{"compound": "reaction Ir(CH2CHCHCH2)(Cp)* + O* → Ir(CH2CHCHCH2)* + cyclo[CH(O)CHCHCHCH]* on Ir(111)", "method": "rev-vdW-DF2", "remark": "this method missed its lab check; the path may rise further; only an estimate, as no saddle converged", "reaction barrier referenced to the separately adsorbed reactants [eV]": 0.96}
{"compound": "reaction Ru(CH3)Cp(CO)2* + H* → Ru(CH3)(CO)2* + CpH* on Ru(0001)", "method": "RPBE//rev-vdW-DF2", "remark": "only an estimate, as no saddle converged", "reaction barrier referenced to the separately adsorbed reactants [eV]": 1.00}
{"compound": "surface reaction between Al(CH3)3* and MoOCl3* giving Al(CH3)3Cl* and MoOCl2* on molybdenum (110)", "method": "r2SCAN+rVV10//rev-vdW-DF2", "remark": "the same calculation in rev-vdW-DF2 missed its lab check; only an estimate, as no saddle converged", "reaction barrier referenced to the separately adsorbed reactants [eV]": 1.18}
{"compound": "surface reaction between Al(CH3)3* and RhCl3* giving Al(CH3)3Cl* and RhCl2* on rhodium (111)", "method": "rev-vdW-DF2", "remark": "this method missed its lab check; close to its periodic image, so may depend on the cell's size; only an estimate, as no saddle converged; further bonds break past the saddle; the top lies below the separated reactants or products", "reaction barrier referenced to the separately adsorbed reactants [eV]": 0.58}
{"compound": "the reaction Zn(C2H5)2F* + WF5* → W(C2H5)F5* + Zn(C2H5)F* on W(110)", "method": "r2SCAN+rVV10//rev-vdW-DF2", "remark": "the same calculation in rev-vdW-DF2 missed its lab check; an adsorbate has partly split; a reactant or product has no intact minimum; further bonds break past the saddle", "reaction barrier referenced to the separately adsorbed reactants [eV]": 1.20}